Simulation summary

IGZO (InGaZnO4) (P2/m), aluminum–lithium complex (Al_Zn–Li_Zn), ordered cation arrangement, net magnetization 1 μB (q = +1), 0 μB (q = 0); DFT-HSE06; transition level ε(+/0) measured from the VBM 0.24 eV; transition level ε(+/0) measured down from the CBM 2.78 eV
cubic Sc2O3 (Ia-3), Re on Sc's site, on the 8a site with 6 O neighbours at a mean 2.12 Å; DD-RSH-CAM (remark: spin-orbit coupling matters here, and is left out; less sure for a partly filled d or f shell; the host's gap may be too wide); transition level ε(4+/3+) measured from the VBM 1.62 eV; transition level ε(4+/3+) measured down from the CBM 5.66 eV; transition level ε(3+/2+) measured from the VBM 2.19 eV; transition level ε(3+/2+) measured down from the CBM 5.09 eV; transition level ε(2+/+) measured from the VBM 2.77 eV; transition level ε(2+/+) measured down from the CBM 4.51 eV
cubic Y2O3 (Ia-3), Fe on Y's site, in its lowest form at each charge; DD-r2SCAN (remark: not checked against measurements); transition level ε(0/-) measured from the VBM 4.22 eV; linear pressure coefficient of ε(0/-1) − E_VBM 47 meV/GPa; pressure coefficient of the depth of the (0/-1) charge transition level below the conduction band edge -18 meV/GPa
alpha-quartz silica (P3221), oxygen divacancy (Va_O–Va_O), net magnetization 0 μB (q = 0), 1 μB (q = -1), metastable geometry for q = 0; DFT-HSE06; transition level ε(0/-) measured from the VBM 6.83 eV; transition level ε(0/-) measured down from the CBM 0.99 eV
ferroelectric lithium niobate, iron substituting for niobium; DFT-HSE06 (remark: a less sure level; less sure for a partly filled d or f shell; the host's gap is unsure; this method missed its lab check); transition level ε(4+/0) measured from the VBM 1.52 eV; transition level ε(4+/0) measured down from the CBM 3.61 eV; transition level ε(0/2-) measured from the VBM 1.63 eV; transition level ε(0/2-) measured down from the CBM 3.50 eV; transition level ε(2-/3-) measured from the VBM 3.98 eV; transition level ε(2-/3-) measured down from the CBM 1.15 eV
alpha-Al2O3 (R-3c), N on O's site next to a vacancy of O, net spin 0 μB at charge +1 and 1 μB at charge 0; HISS (remark: this method missed its lab check); transition level ε(+/0) measured from the VBM 4.81 eV; transition level ε(+/0) measured down from the CBM 4.64 eV
diamond cubic Si (Fd-3m), Bi on Si's site next to interstitial N, net spin 1 μB at charge +1 and 0 μB at charge 0; HISS (remark: this method missed its lab check); transition level ε(+/0) measured from the VBM 0.54 eV; transition level ε(+/0) measured down from the CBM 0.89 eV
zinc blende ZnS, antimony substituting for zinc; DD-RSH-CAM (remark: a charge may not be stable); transition level ε(-/2-) measured from the VBM 4.09 eV; transition level ε(-/2-) measured down from the CBM 0.00 eV
Mg3CdTe4 (P-43m), iodine substituting for tellurium, ordered phase of the alloy; G0W0 from r2SCAN + r2SCAN+rVV10 relaxation energies (remark: spin-orbit coupling matters here, and is left out; the host's gap may be too narrow; not converged with the cell's size; not checked against measurements); transition level ε(+/-) measured from the VBM 2.94 eV
aluminum nitride (AlN), interstitial oxygen atom, net magnetization 1 μB (q = -1), 0 μB (q = -2), metastable geometry for q = -2; DFT-r2SCAN (remark: one charge is never the lowest (negative U); this method missed its lab check); transition level ε(-/2-) measured from the VBM 2.59 eV; transition level ε(-/2-) measured down from the CBM 2.32 eV
silicon carbodiimide nitride (Si2CN4) (Aea2), interstitial platinum atom; DD-RSH-CAM (remark: a lower state may be missing; spin-orbit coupling matters here, and is left out; less sure for a partly filled d or f shell; this method missed its lab check); transition level ε(2+/+) measured from the VBM 2.58 eV; transition level ε(2+/+) measured down from the CBM 4.88 eV; transition level ε(+/0) measured from the VBM 2.89 eV; transition level ε(+/0) measured down from the CBM 4.57 eV
Al8SbAs7 (F-43m), interstitial Ag, an ordered alloy; DD-RSH-CAM (remark: a lower state may be missing; a less sure level; may be too deep; less sure for a partly filled d or f shell; this method missed its lab check); transition level ε(+/0) measured from the VBM 1.74 eV; transition level ε(+/0) measured down from the CBM 0.05 eV